Simulation summary

Q: What does DFT-HSE06 give for Ag migration by the interstitial mechanism in Y3Al5O12 (space group Ia-3d) (garnet, charge +1)?
A: The E_mig for 3D diffusion is 0.62 eV.

Task: estimate the r²SCAN+rVV10 with HSE06 band edges result for a hydrogen interstitial in HgCd₂Te₂Se (space group Cmc2₁, no. 36) (at the chemical potential limit most favorable to the defect).
Answer: ΔHf (EF = E_VBM + Eg/2) 1.29 eV

Q: What does r²SCAN+rVV10 with HSE06 band edges give for K on Ba's site in Ba2BiInS5 (space group Cmc21) (site 4a at 0 0.13 0.37) (remark: further charges may be stable)?
A: The trap level Et − Ev (+/-) is 0.25 eV and the trap depth Ec − Et (+/-) is 2.02 eV.

Task: estimate the DFT-r2SCAN result for the (10-10) surface of Y3Mg3IrPd2 (space group P-62m) (ending in Y over Pd).
Answer: out-of-plane displacement of outer yttrium atoms (positive away from the slab centre) -0.17 Å

Task: estimate the DFT-HSE06 result for the delafossite LuAgO₂ (011̄2) surface (O-terminated, with LuAg beneath, from the bulk band edges).
Answer: E_vac − E_CBM 2.6 eV

Task: estimate the r²SCAN with HSE06 band edges result for tungsten replacing niobium in Sr₂GaNbO₆ (space group I4/m, no. 87) (remark: further charges may be stable).
Answer: number of unpaired electrons in the +1 charge state 0.00, number of unpaired electrons in the 0 charge state 1 and number of unpaired electrons in the -1 charge state 2

Q: What does DFT-HSE06 give for a vacancy of O next to interstitial H in α-quartz GeO2 (space group P3121) (remark: v_O–H_i(+3) may not be converged)?
A: The binding energy Eb for Fermi level at the host's own trapped hole's level (positive means attraction) is -0.78 eV.

Q: What does DFT-HSE06 give for Nb on Zr's site next to Y on Zr's site in monoclinic ZrO2 (space group P21/c)?
A: The binding energy Eb for Nb_Zr⁺ + Y_Zr⁰ → (Nb_Zr–Y_Zr)⁺ (positive means attraction) is 0.14 eV, the binding energy Eb for Nb_Zr⁺ + Y_Zr⁻ → (Nb_Zr–Y_Zr)⁰ (positive means attraction) is 0.29 eV, the binding energy Eb for Nb_Zr⁰ + Y_Zr⁻ → (Nb_Zr–Y_Zr)⁻ (positive means attraction) is 0.07 eV and the binding energy Eb for Nb_Zr⁻ + Y_Zr⁻ → (Nb_Zr–Y_Zr)²⁻ (positive means attraction) is -0.12 eV.

Task: estimate the r²SCAN with HSE06 band edges result for beryllium replacing boron in BaBi₂B₄O₁₀ (space group P2₁/c, no. 14) (atomic position 4e: 0.2, 0.13, 0.66) (remark: further charges may be stable).
Answer: zero-phonon transition energy for electron capture by the q = 0 defect 3.47 eV, structural relaxation energy after a defect of charge 0 captures an electron 1.22 eV, average phonon energy ⟨ħω⟩ for electron trapping at a defect of charge 0 87 meV, classical CC-diagram barrier to nonradiative electron trapping by a defect of charge 0 1.03 eV, luminescence band maximum for radiative capture of an electron by the defect with charge 0 2.24 eV and PL FWHM (300 K, electron capture, initial charge 0) 0.80 eV

Task: estimate the r²SCAN+rVV10 result for a random alloy of Sb2S2.25Se0.75 (space group Pnma).
Answer: cell volume per atom 26 A^3/atom

Task: estimate the DFT-r2SCAN result for the (110) surface of Co4Ga (space group I4/m) (ending in Ga over Co).
Answer: work function 4.3 eV

Task: estimate the r²SCAN with HSE06 band edges result for potassium replacing cesium in Cs₃ZnH₅ (space group I4/mcm, no. 140) (8h position, fractional coordinates 0.18, 0.68, 0).
Answer: trap level Et − Ev (2+/0) 0.89 eV and trap depth Ec − Et (2+/0) 2.82 eV

Q: What does r²SCAN+rVV10 with HSE06 band edges give for a nitrogen vacancy defect in C₁₀H₈Dy₂N₄O₁₄S (space group C2/c, no. 15) (Wyckoff position 8f (0.11, 0.29, 0.11), chemical potentials set by the host's decomposition products)?
A: The ΔHf (EF = E_VBM + Eg/2) is 3.54 eV.

Q: What does r²SCAN with HSE06 band edges give for a titanium vacancy defect in Ti₂O(PO₄)₂ (space group P1̄, no. 2) (atomic position 2i: 0.14, 0.38, 0.31)?
A: The number of unpaired electrons in the +2 charge state is 0.00, the number of unpaired electrons in the +1 charge state is 1, the number of unpaired electrons in the 0 charge state is 0.00, the number of unpaired electrons in the -1 charge state is 1, the number of unpaired electrons in the -2 charge state is 0.00 and the number of unpaired electrons in the -3 charge state is 1.

Task: estimate the DFT-r2SCAN result for B migration by the interstitial mechanism in SrTiO3 (tetragonal, charge +3) (remark: this method missed its lab check).
Answer: barrier to long-range migration in 3D 1.87 eV

Task: estimate the DFT-r2SCAN result for the La₂CoSi₃ (202̄1) surface (space group P6/mmm, no. 191) (CoSi₃-terminated, with 4 La beneath).
Answer: local magnetic moment of the topmost Co atoms 0.75 μB

Task: estimate the r²SCAN with HSE06 band edges result for a magnesium vacancy defect in MgCuP (space group Pnma, no. 62) (at the chemical potential limit most favorable to the defect).
Answer: energy of formation for net charge 0 with the electron chemical potential at the VBM 0.88 eV, energy of formation for net charge -1 with the electron chemical potential at the VBM 0.89 eV and energy of formation for net charge -2 with the electron chemical potential at the VBM 0.94 eV

Q: What does r²SCAN on a learned potential's paths give for migration of the oxygen vacancy in Ba₂HfO₄ (space group Pbam, no. 55) (ion charge: -2, path: the easiest that leads in all three directions)?
A: The Em (3D) is 1.54 eV.

Task: estimate the DFT-r2SCAN result for a neutral barium vacancy defect in BaMn₂Ge₂ (space group I4/mmm, no. 139) (Ba-rich limit).
Answer: formation energy before geometry optimization 3.68 eV and change in net magnetic moment 0.0 μB

Q: What does r²SCAN with HSE06 band edges give for a tantalum vacancy defect in M-type TbTaO₄?
A: The zero-phonon transition energy for electron capture by the q = -1 defect is 3.08 eV, the structural relaxation energy after a defect of charge -1 captures an electron is 1.19 eV, the luminescence band maximum for radiative capture of an electron by the defect with charge -1 is 1.88 eV and the PL FWHM (300 K, electron capture, initial charge -1) is 0.85 eV.

Q: What does DFT-HSE06 give for the C₉H₄MnN₂O₄ (001) surface (space group P2₁/c, no. 14) (terminated by H (out of CH₂), with N (out of NH), C, H (out of NH), C, N, CH (out of CH₂) and C beneath, from the bulk band edges)?
A: The E_vac − E_CBM is 3.1 eV.

Q: What does r²SCAN+U+rVV10 give for the CdI2-type CoBr₂ (0001) surface (Br-terminated, with Co beneath)?
A: The out-of-plane displacement of outer bromine atoms (positive away from the slab centre) is 0.01 Å.

Task: estimate the DFT-r2SCAN result for the La₅Nb₂O₁₂ (112̄) surface (space group C2/m, no. 12) (O-terminated, with NbO₄ beneath).
Answer: out-of-plane displacement of outer oxygen atoms (positive away from the slab centre) -0.25 Å

Q: What does DFT-r2SCAN give for the HgZnS₂ (110) surface (space group Pmc2₁, no. 26) (HgZnS₂-terminated, with HgZnS₂ beneath, from the bulk band edges)?
A: The E_vac − E_CBM is 5.0 eV.